Calculated properties

With r2SCAN meta-GGA, we obtain for A15 V3Pt [Pm-3n] (+2.4% biaxial strain in the (001) plane) a density of 10.22 g/cm³, a mean distance to the nearest neighbour of 2.464 Å, a shortest distance from V to its first shell of neighbours of 2.357 Å, a longest distance from V to its first shell of neighbours of 2.988 Å and a strain normal to the (001) plane of -1.454 %.

With r2SCAN meta-GGA, we obtain for NbTaCa₄N₆ [C2, #5] a density of 5.573 g/cm³, a mean distance to the nearest neighbour of 2.202 Å, a lattice constant a of 5.675 Å, a lattice constant b of 9.831 Å, a lattice constant c of 5.857 Å and a β of the conventional cell of 109.1 °.